Task: estimate the r²SCAN+rVV10 result for a substrate-free Hf0.5Zr0.5O2 film 8 cation layers thick, cut parallel to the (100) plane of the tetragonal P42/nmc crystal (1 HF adsorbed on each side of the slab per 37 Å² cell, Hf and Zr on alternating planes, indexed to a 3.6 × 3.6 × 5.2 Å bulk cell) (remark: not checked against measurements; it may have no barrier to the lower form; sensitive to the arrangement of H; only metastable; the k-mesh can miss a band edge).
Answer: energy from the valence band maximum to the vacuum level (average of both surfaces) 7.54 eV, depth of the conduction band minimum below the vacuum level, averaged over both faces 2.92 eV and calculated VBM–CBM gap (counting any surface states) 4.62 eV